Computed values

With r2SCAN, we obtain for YPd2As2 (No. 164) (on the lattice of YCu2As2) an electrical resistivity at 300 K of 24 μΩ cm.
With r2SCAN, we obtain for Y4Ru3In (No. 123) (on the lattice of Sc4Ru3In) an electrical resistivity at 300 K of 11 μΩ cm.
Calculations on YB (No. 166) with PBEsol yield an electrical resistivity at 300 K of 30 μΩ cm.
With r2SCAN, we obtain for La2CuZnSi2 (No. 187) an electrical resistivity at 300 K of 121 μΩ cm.
Calculations on W5MoSi2 (P-4m2) with r2SCAN yield an electrical resistivity at 300 K of 14 μΩ cm.
With r2SCAN, we obtain for BaCuAl6 (No. 123) an electrical resistivity at 300 K of 18 μΩ cm.
With r2SCAN, we obtain for ScTiAg (No. 129) an electrical resistivity at 300 K of 48 μΩ cm.
Calculations on Zr2AlC MAX phase (P63/mmc) with PBEsol yield an electrical resistivity at 300 K of 19 μΩ cm.
Calculations on rutile-type ruthenium(IV) oxide with r2SCAN yield an electrical resistivity at 300 K of 32 μΩ cm. Experiment gives it a resistivity of 40 μΩ cm (298 K).
With r2SCAN, we obtain for SrCaPd2Si2 (P4mm) an electrical resistivity at 300 K of 42 μΩ cm.
Calculations on PdNiAgIn2 (P3m1) (at 12 GPa) with r2SCAN yield an electrical resistivity at 300 K of 9 μΩ cm.
Calculations on alpha-Ti3C2Si with PBEsol yield an electrical resistivity at 300 K of 16 μΩ cm. Experiment gives it a resistivity of 22.2 μΩ cm (ceramic).
Calculations on half-Heusler MgCuSb (No. 216) with r2SCAN (remark: doubtful) yield an electrical resistivity at 300 K of 26 μΩ cm.
With r2SCAN, we obtain for AlB2-type tantalum diboride (remark: doubtful: two programs disagree under PBEsol) an electrical resistivity at 300 K of 12 μΩ cm. In experiments on it, the resistivity is 33 μΩ cm (298 K).
With PBEsol, we obtain for CaAgSi3 (I4mm) an electrical resistivity at 300 K of 24 μΩ cm.
Calculations on TaNi2Cu (No. 139) with r2SCAN yield an electrical resistivity at 300 K of 39 μΩ cm.
With r2SCAN, we obtain for Ca2In (No. 139) an electrical resistivity at 300 K of 27 μΩ cm.
With PBEsol, we obtain for ScTaMo4 (No. 216) an electrical resistivity at 300 K of 14 μΩ cm.
Calculations on MgNbCu4 (No. 216) (on the lattice of MgZrCu4) with r2SCAN yield an electrical resistivity at 300 K of 56 μΩ cm.
Calculations on TiWCAs (No. 187) with r2SCAN yield an electrical resistivity at 300 K of 58 μΩ cm.
With r2SCAN, we obtain for Ni3In2Sn (P6/mmm) an electrical resistivity at 300 K of 9 μΩ cm.
With PBEsol, we obtain for L12 yttrium trialuminide (No. 221) an electrical resistivity at 300 K of 8 μΩ cm.
Calculations on Hf4InC2Se (No. 187) with PBEsol yield an electrical resistivity at 300 K of 15 μΩ cm.
Calculations on NiAg3 (No. 139) with r2SCAN yield an electrical resistivity at 300 K of 3 μΩ cm.